DFT results

triclinic ZnNi8 (space group P-1, no. 2), elements: metals by r²SCAN+rVV10 → energy of the cheapest swap of two unlike atoms -0.08 eV
orthorhombic Co4Sc3P4 (space group Immm, no. 71) by r2SCAN → energy of the cheapest swap of two unlike atoms 3.62 eV
cubic InZrPd2 (space group Fm-3m, no. 225), elements: metals by PBEsol → energy of the cheapest swap of two unlike atoms 1.37 eV
tetragonal HgCuAgGeS4 (space group I-4, no. 82), elements: metals by r2SCAN → energy of the cheapest swap of two unlike atoms 0.22 eV
monoclinic Pt7Co5 (space group Cm, no. 8) by r2SCAN → energy of the cheapest swap of two unlike atoms -0.19 eV
orthorhombic ZnCu2SiSe4 (space group Pmn21, no. 31) by HSE06 → energy of the cheapest swap of two unlike atoms 0.19 eV
orthorhombic Cu2SrSe2 (space group Pnma, no. 62), elements: metals by r2SCAN (remark: another defect is cheaper) → energy of the cheapest swap of two unlike atoms 3.10 eV
FeSi (space group Pm-3m) by r2SCAN → energy of the cheapest swap of two unlike atoms 3.96 eV
orthorhombic Ni2Mg3Si2 (space group Pbcm, no. 57) by r2SCAN → energy of the cheapest swap of two unlike atoms 1.74 eV
AgZn2BO4 (space group Pmn21), elements: metals by r2SCAN → energy of the cheapest swap of two unlike atoms 0.99 eV
Cu2InAlS4 (space group I-4) by HSE06 → energy of the cheapest swap of two unlike atoms 0.11 eV
CuAu-type In0.5Ga0.5As by r2SCAN → energy of the cheapest swap of two unlike atoms -0.10 eV
MnCo5Al6 (space group Cmmm) by r2SCAN → energy of the cheapest swap of two unlike atoms 0.09 eV
tetragonal Tl2SbSe (space group P4/mmm, no. 123) by r²SCAN+rVV10 → energy of the cheapest swap of two unlike atoms -0.35 eV
rhombohedral LaCa3P3 (space group R3c, no. 161), elements: metals by r2SCAN → energy of the cheapest swap of two unlike atoms -0.01 eV
GaAl2Te3 (space group C2/m) by r2SCAN → energy of the cheapest swap of two unlike atoms 0.01 eV